Computed values

Calculations on MgCoO$_2$ (space group Pmmm) (biaxial ε$_∥$ = -1%, (100) plane) with rigid-ion Morse (force field) yield an atomic volume of 9 Å³ per atom. Calculations on BiInH$_6$ (space group P4/mmm) (P4/mmm ordered phase, 33% dissimilar pairs) with MACE-MPA-0 (machine-learned potential) yield an atomic volume of 16 Å³ per atom. With EAM (force field), we obtain for Co$_4$Ni$_3$Cu (space group Pmmm) (uniaxially strained by -1.5% along [010]) an atomic volume of 11 Å³ per atom. With PET-MAD-S 1.6+D3(BJ) (machine-learned potential), we obtain for In$_4$Te$_2$SeS (space group P3m1) (P3m1 ordered phase, 0% dissimilar pairs) an atomic volume of 31 Å³ per atom. Calculations on Ga$_3$Al$_3$Sb$_3$Bi$_2$As (space group Cm) (under an applied pressure of 1.5 GPa) with DFT (PBE) yield an atomic volume of 29 Å³ per atom. With MACE-MPA-0 (machine-learned potential), we obtain for AgScO$_2$ (space group P3m1) an atomic volume of 16 Å³ per atom. With CHGNet 0.3.0 (machine-learned potential), we obtain for SnSi2 (space group P3m1) (remark: doubtful: it relaxed to a cell whose proportions differ from the given one's by over 8%) an atomic volume of 25 Å³ per atom. With r2SCAN meta-GGA, we obtain for L10 AgAu (space group P4/mmm) (uniaxially strained by +2% along [100]) an atomic volume of 17 Å³ per atom.